{"formula": "vacancy on the Si site near the interface of the HfO2/SiO2 layers on Si(110)", "case": "2.8 Å into the silicon beneath its SiO2-covered top (110) surface (interface 1), position bonded to 4 Si", "xc": "HISS", "remark": "one site in one model; includes a wider rearrangement of the stack; the same calculation in HSE06 missed its lab check", "U_eff (q = 0) [eV]": 1.84}